Crystal & Symmetry & Method & Result \\
\hline
monoclinic C$_{16}$H$_{16}$ClNO$_3$ & #4 & r2SCAN+rVV10 shifted to the HSE06 gap & direct absorption edge (α = 1 μm⁻¹) 3.37 eV; calculated absorption onset relative to the band gap 0.01 eV; direct absorption edge (α = 10 μm⁻¹) 3.37 eV; optical absorption coefficient for vertical transitions at a wavelength of 589 nm 0.00 per μm; ideal PCE at 0.5 μm absorber thickness (direct transitions only) 1.8 % \\
tetragonal Sr$_4$AgZn & #123 & r²SCAN & V/N 37.6 Å^3/atom \\
tetragonal Sr$_2$ScPt$_3$As$_4$ & #115 & r²SCAN & per-atom electron population of the occupied Sc(3d) states 1.9; mean energy of the filled scandium 3d states measured from the Fermi level -2.24 eV; per-atom electron population of the occupied Pt(5d) states 9.0; mean energy of the filled platinum 5d states measured from the Fermi level -3.62 eV; per-atom electron population of the occupied As(4s) states 1.7; mean energy of the filled arsenic 4s states measured from the Fermi level -11.52 eV \\
Tl2U3O8(TeO3)2 & P-1 & r2SCAN shifted to the HSE06 gap with spin–orbit coupling & long-wavelength limit of the optical refractive index n$_∞$ 1.99; high-frequency relative permittivity 3.95; real refractive index (589 nm) 2.04; birefringence Δn at long wavelengths 0.110; refractive-index anisotropy at 589 nm 0.111; V-number 24 \\